Simulation summary

crystal	case	method	length of the new As-Sn bond in the product [Å]
H-terminated Ge(001)-(2×1)	reaction AsH3(g) + H* → AsH2* + H2(g) (exchange with a surface group; the two bonds swap partners) at a surface Sn atom next to Ge, periodic surface cell, 2.56 nm²	r²SCAN+rVV10	2.63